Within DFT-r2SCAN, trigonal Nb2ZrC3 (P-3m1, no. 164) is found to have a bulk modulus of 284 GPa.

hexagonal Ti3C2Sb (P63/mmc, no. 194) was studied in DFT-r2SCAN, where its bulk modulus equals 169 GPa.

orthorhombic Hf4MgSr23O32 (Cmmm, no. 65) was studied in DFT-r2SCAN, where its bulk modulus equals 94 GPa.

Within DFT-r2SCAN, monoclinic Al6MgO10 (Cm, no. 8) is found to have a bulk modulus of 207 GPa.

Within r2SCAN+rVV10, tetragonal HgPd5Sb (P4/mmm, no. 123) is found to have a bulk modulus of 154 GPa.

Within DFT-r2SCAN, zircon-type TaBO4 is found to have a bulk modulus of 299 GPa.

orthorhombic InDy2Se (Cmcm, no. 63) was studied in DFT-r2SCAN, where its bulk modulus equals 73 GPa.

pyrochlore Tc2Nd2O7 was studied in DFT-r2SCAN, where its bulk modulus equals 197 GPa.

eta6-Cu5Sn4 (C2) was studied in r2SCAN+rVV10, where its bulk modulus equals 100 GPa.

Within DFT-r2SCAN, orthorhombic Ba2SiO4 (Pnma) is found to have a bulk modulus of 80 GPa.

Within DFT-r2SCAN, hexagonal In3Ti13 (P-6m2, no. 187) is found to have a bulk modulus of 105 GPa.

tetragonal Rh4CaGe6 (I-42m, no. 121) was studied in DFT-PBEsol, where its bulk modulus equals 141 GPa.

Within r2SCAN+rVV10, orthorhombic In4SrLi (Immm, no. 71) is found to have a bulk modulus of 41 GPa.

Within DFT-r2SCAN, cubic Ru2ZrHf (Fm-3m, no. 225) is found to have a bulk modulus of 201 GPa.

rhombohedral Ti8C4N (R-3m, no. 166) was studied in DFT-r2SCAN, where its bulk modulus equals 184 GPa.

tetragonal CoHfAs (P4/nmm, no. 129) was studied in DFT-r2SCAN, where its bulk modulus equals 176 GPa.

orthorhombic Sn3RbAs3 (Pnma, no. 62) was studied in r2SCAN+rVV10, where its bulk modulus equals 24 GPa.

monoclinic SnAu2ZnTe3S (Cc, no. 9) was studied in r2SCAN+rVV10, where its bulk modulus equals 31 GPa.

Within DFT-r2SCAN, ScSiO (P4/nmm) is found to have a bulk modulus of 115 GPa.

Within DFT-r2SCAN, orthorhombic NiK2P2 (Cmcm, no. 63) is found to have a bulk modulus of 27 GPa.

orthorhombic TaSmB4 (Pbam, no. 55) was studied in r2SCAN+rVV10, where its bulk modulus equals 216 GPa.

Within DFT-r2SCAN, orthorhombic HgLa3O2 (Immm, no. 71) is found to have a bulk modulus of 83 GPa.

Within r2SCAN+U+rVV10, rhombohedral VAgI3 (R-3, no. 148) is found to have a bulk modulus of 24 GPa.

Within DFT-r2SCAN, orthorhombic TiGeSi (Fdd2, no. 43) is found to have a bulk modulus of 135 GPa.